GGA-PBEsol predicts that a neutral tellurium-on-scandium antisite in rhombohedral Sc₂SbTe [R3̄m, No. 166] (pure-element reservoirs, 28-atom supercell) has a formation energy E_f of 3.22 eV.
OFR2 predicts that a neutral ruthenium-on-lithium antisite in cubic RuSr₂LiO₆ [Fm3̄m, No. 225] (pure-element reservoirs, 40-atom supercell) (remark: doubtful: it includes the strain energy of another functional's geometry) has a formation energy E_f of 0.31 eV.
SevenNet-l3i5 (machine-learned potential) predicts that a neutral yttrium-on-aluminum antisite in monoclinic AlSc₂YN₄ [C2/m, No. 12] (pure-element reservoirs, 32-atom supercell) has a formation energy E_f of -1.40 eV.
r2SCAN+SOC gives a neutral Xe interstitial in Sc3PtZn3Si2 [P31m] (27-atom cell, from the pure elements) a formation energy E_f of 10.52 eV.
GGA-PBEsol predicts that the neutral zinc vacancy in tetragonal ZnTi₄Ge₇ [I4̄m2, No. 119] (pure-element reservoirs, 48-atom supercell) has a formation energy E_f of 1.41 eV.
r²SCAN gives the neutral aluminum vacancy (5-fold site) in tetragonal Al₂Ag₂La [P4/nmm, No. 129] (pure-element reservoirs, 40-atom supercell) a formation energy E_f of 1.49 eV.
r²SCAN predicts that a neutral silver-on-tin antisite (site 1 of 2) in monoclinic Sn₃Ag₂Se₈ [C2/m, No. 12] (pure-element reservoirs, 26-atom supercell) (remark: doubtful: it includes the strain energy of another functional's geometry) has a formation energy E_f of 0.85 eV.
GGA-PBEsol gives the neutral germanium vacancy (site 7 of 7) in trigonal Sn₅Ge₇ [P3m1, No. 156] (supercell of 36 atoms, under tin-rich conditions) a formation energy E_f of 1.34 eV.
HSE06 gives the neutral tellurium vacancy (next to 1 Cd and 3 Mg) in trigonal Cd₅MgS₄Te₂ [P3m1, No. 156] (pure-element reservoirs, 36-atom supercell) a formation energy E_f of 3.04 eV.
GGA-PBEsol predicts that a neutral native oxygen interstitial in monoclinic Ti₅O [C2/c, No. 15] (supercell of 36 atoms, under titanium-rich conditions) has a formation energy E_f of 0.32 eV.
PET-MAD-S 1.6 (machine-learned potential) gives the neutral titanium vacancy in trigonal Ti₂NbBa₃O₉ [P3̄m1, No. 164] (pure-element reservoirs, 30-atom supercell) a formation energy E_f of 9.74 eV.
SevenNet-0 (machine-learned potential) predicts that a neutral Nb-on-Ta antisite in TaNb7N4 [P3m1] (48-atom cell, from the pure elements) has a formation energy E_f of 0.07 eV.